First-principles data

Be2PdI6 in C2/m was studied in optB86b-vdW, where its binding energy of chains equals 149 meV/Å and its free chain's energy above the lowest solid equals 174 meV/Å.